Simulation summary

At the hybrid DFT (HSE06) level, self-trapped holes (a peroxide at charge +2) in amorphous In-Ga-Zn oxide (In:Ga:Zn = 1:4:1) (remark: a learned potential made the glass; not checked against measurements, and a related check on crystals missed) shows a standard deviation among valence-band-edge sites of the +2/0 charge-state transition level of 0.23 eV and a site-to-site standard deviation of the +2/0 thermodynamic transition level measured from the valence band maximum (sites at the valence band edge) of 0.25 eV.